Computed values

Within PBE+D3(BJ), MgS3SeZn3 (space group R3m, No. 160) (+1.5% uniaxial strain along [1-100], other dimensions held) is found to have a me* of 0.17 m₀.
Within GGA-PBEsol, LuCuNBr (space group P3m1) is found to have a me* of 0.33 m₀.
YScAlN3 (space group P3m1) was studied in GGA-PBEsol (remark: doubtful: the gap is so narrow that the bands may be inverted), where its me* equals 0.27 m₀.
Within r²SCAN+rVV10, MnS3Sb (space group R-3, No. 148) (-1.6% biaxial strain in the (0001) plane) is found to have a me* of 0.93 m₀.
Within r²SCAN+rVV10, O5TaV (space group P2/m, No. 10) (at 20 GPa) (remark: doubtful) is found to have a me* of 0.69 m₀.
Within GLLB-SC, CdMg6O8Zn (space group P4/mmm, No. 123) (+2% uniaxial strain along [001]) is found to have a me* of 0.32 m₀.
SnSiO4 (space group C2) (+1.2% biaxial strain in the (010) plane) was studied in GGA-PBEsol, where its me* equals 0.64 m₀.
WS2 (tungsten disulfide) (space group P6_3/mmc, No. 194) (+4.5% shear strain between [11-20] and [0001]) was studied in PBE+D3(BJ) (remark: doubtful), where its me* equals 0.51 m₀.
AlGaO3 (space group Cm, No. 8) was studied in GGA-PBE, where its me* equals 0.31 m₀.
Within rev-vdW-DF2, HfO2 (hafnium oxide) (space group P4_2/nmc, No. 137) (+3% biaxial strain in the (001) plane) is found to have a me* of 0.74 m₀.
Within r²SCAN, CdInO4Sc (space group Imma, No. 74) (+3% uniaxial strain along [100], other dimensions held) is found to have a me* of 0.27 m₀.
Hf3SSe5 (space group R3, No. 146) (+1% biaxial strain in the (0001) plane, other dimensions held) was studied in LDA, where its me* equals 0.50 m₀.
Bi2GeSb2Te7 (space group P3m1, No. 156) (+1% biaxial strain in the (0001) plane) was studied in rev-vdW-DF2 (remark: doubtful: the gap is so narrow that the bands may be inverted), where its me* equals 0.11 m₀.
Within GGA-PBE, In3Ga2P4As (space group R3m) (-1.5% uniaxial strain along [0001]) is found to have a me* of 0.05 m₀.
Ga2O6SrZr (space group R32, No. 155) was studied in GGA-PBEsol, where its me* equals 0.73 m₀.
Within PBE+D3, C5GeSi4 (space group P3m1, No. 156) (+0.5% biaxial strain in the (0001) plane) is found to have a me* of 0.34 m₀.